Na2AuCoO4 in Pm, at p = 2 GPa by PBEsol → maximum site-projected spin moment 1.484 Bohr magnetons
InGa4P2As3 in Imm2 by r²SCAN → hole conductivity effective mass (directional harmonic mean) 0.328 m0